DFT results

crystal; space group; method; result
Cs₂Ca₃I₈; C2/m, monoclinic; GW (G₀W₀@r²SCAN); computed bandgap energy 6.6 eV
Ca₄ZnO₅; I4, tetragonal; r²SCANh; E_f -2.8 eV atom⁻¹
La₄NiRh₃; Pmm2, orthorhombic; r²SCAN; E_f -0.7 eV atom⁻¹
Cd₂ZnSe₂S; Cmc2₁, orthorhombic; r²SCAN+rVV10; E_f -0.8 eV atom⁻¹